Computed values

Calculations on Sn$_2$Hf$_4$N$_3$ [P$\bar{3}$m1] with DFT (r2SCAN) yield a cohesive energy of the solid of 6.41 eV per atom and a N(E$_F$) of 0.277 per eV per atom. With DFT (r2SCAN), we obtain for Au$_6$Hf$_{11}$N$_6$ [Pmmn] a cohesive energy of the solid of 6.44 eV per atom and a N(E$_F$) of 0.28 per eV per atom. With DFT (r2SCAN), we obtain for Zr$_{10}$Hf$_5$YLiO$_{30}$ [P1] a cohesive energy of the solid of 7.40 eV per atom. With DFT (r2SCAN), we obtain for Sc$_2$Zr$_3$HgB$_8$Bi [P3m1] a cohesive energy of the solid of 6.02 eV per atom and a N(E$_F$) of 0.205 per eV per atom.